Mg5Ga2 (Ibam) by DFT (r2SCAN) -> D_calc 3.09 g/cm^3, formation energy with respect to competing phases -11 meV per atom, cohesive energy (E_coh) 2.18 eV atom⁻¹, N(EF) 0.34 per eV per atom
Zr4Se (P2/c) by DFT (r2SCAN) -> D_calc 6.23 g/cm^3, formation energy with respect to competing phases 168 meV per atom, cohesive energy (E_coh) 5.52 eV atom⁻¹, N(EF) 0.62 per eV per atom